Calculated properties

| crystal | system | theory | remark | Hf 4f7/2 BE shift (ref. Hf bound to 4 N in gaseous TEMAH) [eV] | initial-state part of the Hf 4f7/2 shift (relative to Hf bonded to 4 N in gaseous Hf(NEtMe)4) [eV] | final-state (screening) part of the Hf 4f7/2 shift (relative to Hf bonded to 4 N in gaseous Hf(NEtMe)4) [eV] |
|---|---|---|---|---|---|---|
| hydroxylated monoclinic HfO2(-111), with 2.3 terminal OH and 2.3 bridging OH per nm² | Hf atom (in C6H17HfN2; bonded to H and 2 N, and to 2 O of the surface) of the adsorbed product of the step O-Hf(NEtMe)3* → O-HfH(NEtMe)2* + MeN=CHMe (earlier: Hf(NEtMe)4 binds at O-H and loses NEtMe as HNEtMe), coverage 0.76 per nm² | r²SCAN ΔSCF on r²SCAN+rVV10 geometries | not checked against measurements; the product may have lower forms; less sure for a transition metal in a compound | 0.42 | 1.25 | -0.83 |